Computed values

compound  symmetry  case  functional  remark  energy change ΔE on forming the pair from isolated defects [eV]
monoclinic Cd5InHg2Zn4S12  Cm  close pair  GGA-PBEsol  doubtful  0.178
triclinic Sr3Ag3Zn7Ga  P1  far pair  MACE-MPA-0 (machine-learned potential)  -  0.092
monoclinic Hf7PdN8  Cm  far pair  r2SCAN-L  doubtful: it includes the strain energy of another functional's geometry  -0.536
monoclinic Ti11PdIr4  Cc  far pair  HSEsol  doubtful: it includes the strain energy of another functional's geometry  0.224
Zn2Pt16Si9  P1  close pair  HSE06  doubtful: it includes the strain energy of another functional's geometry  0.034
monoclinic Ga6Al15Si2P19  Cm  close pair  r²SCAN  -  -0.730
monoclinic Ag2In9Pb  C2/m  far pair  r²SCAN  doubtful: the k-mesh, or the interpolation on it, may be too coarse  -0.123
triclinic Ge14Sb2Se19  P1  middle pair  BEEF-vdW  doubtful: it includes the strain energy of another functional's geometry  -0.059
AlSn5Ge8Te14  Cm  middle pair  HSE06  doubtful: it includes the strain energy of another functional's geometry  -0.174
Mg12CSe11  Cc  middle pair  r2SCAN0  doubtful: it includes the strain energy of another functional's geometry  -1.554
monoclinic Hf6Ta4Ga5Ge  C2/m  close pair  PET-OMat-S (machine-learned potential)  -  -0.007
AlPd11Sn4  Ama2  far pair  r²SCAN  doubtful  0.441